| Crystal | Space group | System | Method | Remark | Result |
|---|---|---|---|---|---|
| TaNb2N3 | R32 | - | PET-OMAD-S (machine-learned potential) | - | formation enthalpy -1.36 eV/atom |
| WMo2O8 | P-3m1 | - | rVV10 | - | theoretical energy band gap 0.00 eV |
| Hf3RhCu2 | P4/mmm | - | SevenNet-l3i5 (machine-learned potential) | - | average volume per atom 17.1 A^3/atom |
| Ga3AlPAs3 | R3m | -1.2% biaxial strain in the (11-20) plane | PBEsol | without LO-TO splitting | highest-frequency Γ mode without LO–TO splitting 385 cm^-1 |
| BeZn2CdSeTe3 | Pm | - | HSE06 | - | theoretical energy band gap 1.75 eV |
| Ca2Cu2PAs | P-6m2 | +1.6% uniaxial strain along [1-100] | BEEF-vdW | - | E_strain 2.024 meV atom⁻¹; uniaxial stress (tension positive) 2.143 GPa |
| ordered Si0.5Ge0.5 | Imm2 | -0.8% biaxial strain in the (001) plane | GW (G₀W₀@r2SCAN) | - | theoretical min. direct gap 1.022 eV |
| InSbTe3 | Cmc21 | - | HISS | - | theoretical min. direct gap 1.317 eV |
| KAg3HfSe4 | P-43m | - | r2SCAN | - | hole effective mass (harmonic mean over directions) 0.712 m0 |
| NaMg4Sb3 | P4/mmm | at 2 GPa | HSE06 | - | theoretical min. direct gap 1.181 eV |
| SiS2 | C2221 | - | r2SCAN | - | lowest zone-center optical phonon frequency (negative if imaginary) -44.68 cm^-1; ε∞ (isotropic average) 4.827; directionally averaged long-wavelength refractive index 2.197 |
| B2CO | I-42d | at 2.5 GPa | r2SCAN | without LO-TO splitting | highest-frequency Γ mode without LO–TO splitting 1235 cm^-1 |